First-principles data

With r2SCAN ΔSCF, we obtain for an O atom (neighbours Ga at 1.82 Å (which has 4 O), Zn at 1.92 Å (4 O), Zn at 2.01 Å (4 O); 3.04 Å from the defect) at an O vacancy holding two H (charge 0; as two H on metals; the missing O was bonded to 1 Ga and 3 Zn; nearest metals Zn at 1.7 Å, Zn at 1.9 Å, Zn at 2.5 Å, Ga at 3.1 Å and In at 3.4 Å) in InGaZnO4 in the amorphous state (remark: not checked against measurements; a learned potential made the glass) a core-electron binding energy shift ΔCEBE of O 1s from the O mean in the defect-free film of -0.40 eV.
With LAK ΔSCF on r2SCAN geometries, we obtain for an O atom (bonded to 1 Mg at 1.91 Å and 2 Hf at 2.00 to 2.04 Å; bonded to the added Mg; 4.2 Å into the amorphous HfO2 from the electrode's outer plane) at Mg on Hf's site (3.1 Å into the amorphous HfO2 from the electrode's outer plane) in a stack of a-HfO2 between two TiN(001) contacts (5.2 extra O/nm²) (remark: atoms' shifts narrowly missed their lab check; one small model of the interface; the stack has a lower, rebuilt form; the shift's zero is unsure by a few tenths of an eV) an O 1s XPS chemical shift from the mean binding energy 3–5.5 Å from the metal electrode in defect-free amorphous HfO2 of -0.88 eV.